Calculated properties

4H(a)-TaSe2, Re at the Ta position (site 3 of 3), substituted fraction x = 1/12 | optB88-vdW | DOS near E_F (about ±0.4 eV): 0.620 states/eV per atom